| Compound | Space group | Case | Method | Mean outward displacement of first-shell atoms from the defect site [Å] | Maximum change in position of a host atom [Å] |
|---|---|---|---|---|---|
| γ-Ge3N4 | Fd-3m | neutral Ge vacancy (4-fold site), 28-atom cell | DFT-PBE | 0.293 | 0.303 |
| AlGaO3 | P-1 | neutral O vacancy (4-fold site), 30-atom cell | DFT-PBE | -0.125 | 0.764 |